DFT results

When Ti₄GeC₂Sb in #187 is calculated with r²SCAN, the ρλ along the worst axis is 25.2 ×10⁻¹⁶ Ω m².

We ran r²SCAN on SrAu₂ZnSi in #119 and found that its ρλ along the worst axis is 31.3 ×10⁻¹⁶ Ω m².

When Ca₄SiSb in #123 is calculated with r²SCAN, the ρλ along the worst axis is 34.1 ×10⁻¹⁶ Ω m².

We ran r²SCAN on Sr2GaGe3 in Cm and found that its ρλ along the worst axis is 35.1 ×10⁻¹⁶ Ω m².